[r2SCAN+rVV10] InGaSb₂(112) (P4̄m2) [zincblende (110)]/CdZnTe₂(112) (P4̄m2) [zincblende (110)] stack, lattice match 2: work of separation = 0.97 J/m², shortest distance across = 2.62 Å, interface dipole = -0.11 eV
[r2SCAN+rVV10] Zr₃AlN(001) (Cmcm)/Ta₂Ni(211) (I4/mcm) stack: work of separation = 4.39 J/m², shortest distance across = 2.34 Å, contact potential = -0.29 eV
[r2SCAN+rVV10] CsF(110) (Fm3̄m)/AlInN₂(100) (Pmc2₁) [wurtzite (11-20)] stack: work of separation = 1.04 J/m², shortest distance across = 1.75 Å, interface dipole = -3.78 eV
[r2SCAN+rVV10] MoO₂(100) (P2₁/c)/Ba₃MgNb₂O₉(0001) (P3̄m1) stack (remark: this method failed a lab check: work of separation): work of separation = 1.21 J/m²
[r2SCAN+rVV10] MoSi₂(001) (I4/mmm)/SrCO₃(101) (Pnma) stack (remark: this method failed a lab check: work of separation): work of separation = 0.53 J/m²
[r2SCAN+rVV10] Ta₂Ni(110) (I4/mcm)/GeTe(112̄0) (R3m) stack (remark: this method failed a lab check: work of separation): work of separation = 3.07 J/m²
[r2SCAN+rVV10] WC(101̄0) (P6̄m2)/Bi₂O₂Se(103) (I4/mmm) stack (remark: this method failed a lab check: work of separation): work of separation = 1.40 J/m²
[r2SCAN+rVV10] Ta(110) (Im3̄m)/BaTiO₃(110) (P4mm) stack (remark: this method failed a lab check: work of separation): work of separation = 2.24 J/m²
[r2SCAN+rVV10] MgF₂(110) (P4₂/mnm)/Si(110) (Fd3̄m) stack: work of separation = 0.83 J/m², shortest distance across = 1.79 Å, interface dipole = -0.43 eV
[r2SCAN+rVV10] WB₂(0001) (P6₃/mmc)/CaGeN₂(101) (I4̄2d) stack (remark: this method failed a lab check: work of separation): work of separation = 2.71 J/m²
[r2SCAN+rVV10] Ti₂AlC(0001) (P6₃/mmc)/YCu₅(101̄0) (P6/mmm) stack: work of separation = 3.62 J/m², shortest distance across = 2.32 Å, contact potential = 0.46 eV
[r2SCAN+rVV10] Im-3m Ta(100) on Fm-3m TiC(100): work of separation = 3.57 J/m², shortest distance across = 2.20 Å, contact potential = -0.82 eV